Calculated properties

* MgNiGe$_{2}$O$_{6}$ (space group C2/c): r²SCAN+U shifted to the HSE06 gap absorption threshold for vertical transitions at α = 1 μm⁻¹ 4.84 eV, calculated offset of the absorption onset above the band gap 0.55 eV, absorption threshold for vertical transitions at α = 10 μm⁻¹ 5.64 eV, optical absorption coefficient for vertical transitions at a wavelength of 589 nm 0.00 per μm, ideal PCE at 0.5 μm absorber thickness (direct transitions only) 0.0 %